{"formula": "a-In-Ga-O (cation ratio In:Ga = 1:1)", "case": "O atom (bonded to 3 In at 2.07 to 2.29 Å), sample 5, generated by quenching, no defect introduced", "xc": "r2SCAN", "remark": "such values missed their lab check; a learned potential made the glass", "quadrupole coupling C_Q of ¹⁷O [MHz]": 3.80, "field-gradient asymmetry η": 0.31}
{"formula": "Ga2O3 in the amorphous phase", "case": "O atom (bonded to 3 Ga; 3.68 Å from the defect) at an O vacancy (charge +2; the missing O was bonded to 3 Ga; nearest metals Ga at 1.6 Å, Ga at 2.1 Å, Ga at 2.2 Å, Ga at 3.1 Å and Ga at 3.3 Å)", "xc": "LAK on r²SCAN geometries", "remark": "such values missed their lab check; a learned potential made the glass; includes a lasting rearrangement of the glass", "quadrupole coupling C_Q of ¹⁷O [MHz]": 5.91}
{"formula": "amorphous Ga-Zn oxide (Ga:Zn = 2:1)", "case": "Ga atom (bonded to 4 O; 1.96 Å from the defect) at an O vacancy with one H 3.4 Å away (charge +1; as H on metal; the missing O was bonded to 2 Ga and 1 Zn; the metals nearest to the vacant site are Ga at 1.7 Å, Ga at 2.0 Å, Zn at 2.1 Å, Ga at 3.3 Å and Zn at 3.4 Å)", "xc": "r2SCAN", "remark": "such values missed their lab check; a learned potential made the glass", "quadrupole coupling C_Q of ⁷¹Ga [MHz]": -16.2, "field-gradient asymmetry η": 0.56}
{"formula": "bare Cu(111)", "case": "band of the rock of CH3 bonded to Si (mixed with the antisymmetric Si-C stretch of CH3 bonded to Si; the 2nd highest in wavenumber of 3 such; 2 modes per cell) at the reacting site after the step SiMe3(NMe2) → SiMe3* + NMe2*, 0.9 nm² cell", "xc": "r²SCAN+rVV10", "remark": "the product may have lower forms", "share of the named motion in the band [%]": 70}
{"formula": "free-standing (101) slab of tetragonal (P42/nmc) HfO2 with 5 cation layers", "case": "O exchanged for NH on both surfaces at 4 per 45 Å² each, indexed to lattice parameters 3.6, 3.6 and 5.2 Å", "xc": "LDA on r²SCAN+rVV10 geometries", "remark": "not checked against measurements; the bare film is only metastable; it may have no barrier to the lower form; only metastable", "energy change from the bare film (per O replaced by NH, taking up NH3 and giving off H2O, negative if favorable) [eV]": 1.042}
{"formula": "As on Ga's site with added H near the interface of Al2O3 on cation-terminated In0.5Ga0.5As(001)", "case": "distance into In0.5Ga0.5As from interface 1: 0.6 Å (upper cation-terminated (001) face of In0.5Ga0.5As, Al2O3 overlayer)", "xc": "HSE06", "remark": "one site in one model; the passivant doesn't stay bonded at the defect; not checked against measurements", "binding energy (positive if bound) relative to a free H atom (charge +2 before and after) [eV]": 1.65, "binding energy (positive if bound) relative to a free H atom (charge 0 before and after) [eV]": 2.00}
{"formula": "HfZrO4", "sg": "Pc, monoclinic", "case": "Sc atom occupying a Hf lattice site neighboring a Sc atom occupying a Hf lattice site, polar orthorhombic phase, Hf and Zr in alternate (001) planes, charge -1, spin 1/2, about C1 symmetry, nucleus: O with 2 Zr at 2.04 to 2.14 Å and 1 Hf at 2.15 Å, 2.77 Å from the atom with the most spin", "xc": "r²SCAN on HSE06 geometries", "remark": "this charge is never the stable one; in a test radical the isotropic part was over 25% off the all-electron value", "isotropic ¹⁷O hyperfine coupling a [MHz]": -6.09, "axial ¹⁷O hyperfine coupling b (A∥ = a + 2b) [MHz]": -4.88}
{"formula": "shorted MIM capacitor with a wurtzite AlN(0001) dielectric and Cr(001) electrodes", "case": "8-cation-layer monodomain film, abrupt interfaces, body-centered cubic chromium strained to match", "xc": "PBEsol on r²SCAN+rVV10 geometries", "remark": "the same calculation in r2SCAN+rVV10 missed its lab check; sensitive to spin; includes any change in the interface's bonding", "change in the electron barrier on polarization switching (pointing away from the electrode minus toward it) [eV]": -0.01}
{"formula": "amorphous SiO2 bearing 1.4 free OH groups per nm²", "case": "ligand transfer O* + TaF5 → O-TaF4* + F*, which hands F to a top Si atom (originally bonded to 4 O), lateral cell area of 1.45 nm²", "xc": "HSE06-D3(BJ)//r²SCAN+rVV10", "remark": "not checked against measurements; a higher saddle may lie on the way; a lower path may exist; one patch of a glass that a learned potential made; other bonds change too; the barrier may be largely the molecule's release from another site; the site is in a strained three-membered ring; the surface is metastable, as it has a lower form", "reverse barrier [eV]": 2.02}
{"formula": "amorphous indium gallium zinc oxide with an atomic ratio of In:Ga:Zn = 3:1:1", "case": "In atom (with a share of the trapped electrons; neighbours O at 2.13, 2.20 and 2.30 Å; nearest metal In at 2.93 Å; 3.19 Å from the defect) at interstitial H (charge -1; as a hydroxyl; nearest metals Ga at 2.6 Å, Ga at 2.7 Å, In at 2.7 Å, In at 2.8 Å and In at 3.2 Å)", "xc": "r2SCAN", "remark": "not checked against measurements; a learned potential made the glass; metals trap two of the electrons, and in HSE06 such forms are almost never as stable as charge +1; without the cell's charged background, about 0.2 eV higher per unit of positive charge; with the core hole its sign may differ", "initial-state In 1s binding-energy shift (relative to its element's mean in the defect-free film) [eV]": 0.45, "initial-state In 1s binding-energy shift (relative to the same atom without the defect) [eV]": 0.14}
{"formula": "amorphous InGaZnO4 with 6.9 OH per nm²", "case": "reaction O-H* + InMe2(dmp) → O-InMe(dmp)* + CH4 (first ligand exchange; dmp = 3-dimethylaminopropyl), 1.16 nm² cell", "xc": "RPBE//r²SCAN+rVV10", "remark": "not checked against measurements; one patch of a glass that a learned potential made", "reaction energy (from the separated reactants to the separated products) [eV]": -1.15, "reaction energy (from the separated reactants to the adsorbed products, before desorption) [eV]": -0.99, "desorption energy of the gaseous product [eV]": -0.16}
{"formula": "the gas-phase protolysis In(CH3)3 + H2O2 → In(CH3)2(OOH) + CH4", "xc": "transition-state theory with Eckart tunneling on r²SCAN-D4//ωB97X-D3(BJ)", "remark": "the same calculation in ωB97M-V missed its lab check on rates", "log10 of the rate constant in cm³ molecule⁻¹ s⁻¹ (100 °C, high-pressure limit)": -15.1, "log10 of the rate constant in cm³ molecule⁻¹ s⁻¹ (200 °C, high-pressure limit)": -14.9, "log10 of the rate constant in cm³ molecule⁻¹ s⁻¹ (300 °C, high-pressure limit)": -14.7, "log10 of the rate constant in cm³ molecule⁻¹ s⁻¹ (400 °C, high-pressure limit)": -14.6}
{"formula": "Ta", "sg": "Im-3m, cubic", "case": "S solute substituting for Ta at the 71° mixed dislocation with Burgers vector 1/2⟨111⟩, b = 1/2⟨111⟩, line direction ⟨111⟩, slip plane (110), defect spacing of 8.5 Å along the line", "xc": "RPBE on PBEsol geometries", "remark": "the same calculation in r2SCAN missed its lab check", "binding energy to the dislocation (positive if they attract) [eV]": 1.69}
{"formula": "one-electron reduction of aqueous [Cu(C10H8N2)(H2O)4]²⁺ to [Cu(C10H8N2)(H2O)2]⁺ and 2 H2O", "case": "ligand, in any protonation state: 2,2′-bipyridine", "xc": "ωB97M-V/SMD//B3LYP-D4 with no outer waters and a literature proton hydration energy", "remark": "this method missed its lab check; the method's mean absolute error on like measurements is 0.49 V", "standard reduction potential vs SHE [V]": 0.43}
{"formula": "Si-I", "case": "substitutional Te dopant neighboring a substitutional In dopant, net magnetization 0 μB (q = +1), 1 μB (q = 0)", "xc": "HISS", "remark": "depends on the cell's size; such values missed their lab check", "vertical photoionization energy (electron release from charge 0) [eV]": 0.11, "vertical emission energy if radiative (hole capture at charge 0) [eV]": 1.31, "vertical photoionization energy (hole release from charge +1) [eV]": 1.37}
{"formula": "B4C", "sg": "Cm", "case": "Se on C's site, on the 2a site with 6 B neighbours at a mean 1.74 Å", "xc": "DD-RSH-CAM", "distance from the Se atom to its nearest neighbour, B (charge +2) [Å]": 1.89, "displacement of the Se atom from the lattice site (charge +2) [Å]": 0.16, "distance from the Se atom to its nearest neighbour, B (charge 0) [Å]": 1.87, "displacement of the Se atom from the lattice site (charge 0) [Å]": 0.57, "distance from the Se atom to its nearest neighbour, B (charge -2) [Å]": 1.91, "displacement of the Se atom from the lattice site (charge -2) [Å]": 0.77}
{"formula": "anatase TiO2", "sg": "I41/amd", "case": "Zn on Ti's site, net spin 1 μB at charge -1 and 0 μB at charge -2", "xc": "HISS", "remark": "one charge is never the lowest (negative U); this method missed its lab check", "transition level above valence band (-1/-2) [eV]": 1.64, "transition level below conduction band (-1/-2) [eV]": 2.82}
{"formula": "the reaction Si2H6* → SiH3SiH2* + H* on Ir(211) precovered with 1.6 acac per nm²", "case": "1.82 nm² cell, acac: acetylacetonate", "xc": "harmonic transition-state theory on r²SCAN+rVV10//rev-vdW-DF2", "remark": "the same calculation in rev-vdW-DF2 missed its lab check on clean surfaces' barriers; the layer has a lower arrangement that the search missed; the search may have missed a lower arrangement of the layer; the saddle is mainly another motion than the bond's breaking; may be too fast, as any rise to the separated fragments isn't counted; a reactant or product has no intact minimum", "log10 of the reaction probability per collision from the gas (300 °C, if the layer doesn't block it)": 0.0}
{"formula": "a-In-Ga-O (cation ratio In:Ga = 1:5)", "case": "O atom (bonded to 1 In and 2 Ga; 3.56 Å from the defect) at an O vacancy (charge +2; the missing O was bonded to 3 Ga; nearest metals Ga at 2.1 Å, Ga at 2.4 Å, Ga at 3.0 Å, Ga at 3.1 Å and Ga at 3.6 Å)", "xc": "r2SCAN", "remark": "not checked against measurements; a learned potential made the glass; includes a lasting rearrangement of the glass; without the cell's charged background, about 0.2 eV higher per unit of positive charge; with the core hole its sign may differ", "initial-state O 1s binding-energy shift (relative to its element's mean in the defect-free film) [eV]": 0.15, "initial-state O 1s binding-energy shift (relative to the same atom without the defect) [eV]": -0.01}
{"formula": "solid Au(CNtBu)(CF3) (CF3 has SMILES F[C-](F)F)", "case": "disordered molecular crystal modeled as ordered, space group P21/c, 8 formula units in the primitive cell", "xc": "r²SCAN-D4//rev-vdW-DF2", "remark": "the same calculation in rev-vdW-DF2 missed its lab check on differences between like compounds", "sublimation enthalpy at 298 K [kJ/mol]": 104.9}
{"formula": "H-terminated Ge(111) (one H per surface Ge atom)", "case": "band of the torsion of CH3 bonded to N (mixed with the skeletal bend at Hf bonded to Ge and three N; Hf-N stretch of N bonded to two C and Hf; 5 modes per cell) at the reacting site after the step Ge-H* + Hf(NMe2)4 → Ge-Hf(NMe2)3* + HNMe2, lateral cell size 1.2 nm²", "xc": "r²SCAN+rVV10", "remark": "the product may have lower forms", "harmonic wavenumber of the band's lowest mode [cm-1]": 301, "harmonic wavenumber of the band's highest mode [cm-1]": 360}
{"formula": "*Al(CH2CHCH2)(C2H5)2 → *Al(CH2CHCH2)(C2H5) + *C2H5 on the Al-terminated (100) facet of NiAl", "xc": "RPBE//rev-vdW-DF2", "remark": "this method puts whole depositions too far uphill", "reaction energy (each species adsorbed separately) [eV]": -1.01}
{"formula": "gas-phase dissociation Mn(OH)(Me-amd) → Mn(OH) + Me-amd", "case": "Me-amd: N,N'-dimethylacetamidinato", "xc": "ωB97M-V//ωB97X-D3(BJ)", "remark": "not checked against measurements", "bond dissociation energy at 0 K [eV]": 3.90}
{"formula": "4H-SiC", "sg": "P63mc, hexagonal", "case": "vanadium atom occupying a Si lattice site neighboring an As atom occupying a Si lattice site, 4H polytype, charge +1, spin 1/2, on the hexagonal site of Si and the quasi-cubic site of Si, about Cs symmetry, nucleus: Si with 4 C at 1.86 to 1.89 Å, 3.11 Å from the atom with the most spin, mean of 2 alike", "xc": "HSE06", "remark": "the isotropic part lacks core polarization", "principal ²⁹Si hyperfine value (smallest in size) [MHz]": -23.5, "principal ²⁹Si hyperfine value (middle in size) [MHz]": -24.0, "principal ²⁹Si hyperfine value (largest in size) [MHz]": -28.9}